DFT results

## NaBiSeTe [R3m]
PET-MAD-S 1.6 (machine-learned potential) results
volume: 30.0 Å³ per atom

## NbW4Mo [C2/m]
MACE-MPA-0 (machine-learned potential) results
shear modulus (Hill average): 132.1 GPa
Young's modulus (Hill average): 350.3 GPa
Poisson's ratio (Hill average): 0.326
longitudinal speed of sound in a polycrystal: 5.718 km/s
transverse speed of sound in a polycrystal: 2.904 km/s
elastic Debye temperature: 381.9 K

## Ti4C3Si [Pmm2, orthorhombic]
SevenNet-l3i5 (machine-learned potential) results
remark: doubtful: it relaxed to a cell whose proportions differ from the given one's by over 8%; without LO-TO splitting
highest zone-center phonon frequency: 669 cm⁻¹

## Sc2Se [P4/nmm, tetragonal]
RPA@r²SCAN results
remark: doubtful: it includes the strain energy of another functional's geometry
formation energy: -1.16 eV per atom

## Li2O [P4_2/mnm, tetragonal], uniaxial [100] strain of -0.75%
PET-MAD-S 1.6 (machine-learned potential) results
energy relative to the unstrained cell: 0.075 meV/atom
uniaxial stress, positive in tension: -0.290 GPa

## YZn2Si [Amm2, orthorhombic], same cell size and shape as YZn2Ga
hybrid DFT (HSE06) results
calculated band gap: 0.00 eV

## NaCa3Zn2 [P4mm, tetragonal]
DFT (r2SCAN) results
volume: 29.6 Å³ per atom

## TiMo7 [P4/mmm, tetragonal], -3% (001) biaxial strain, out-of-plane dimension fixed
DFT (r2SCAN) results
lowest optical phonon at the zone centre (negative if imaginary): 167.1 cm⁻¹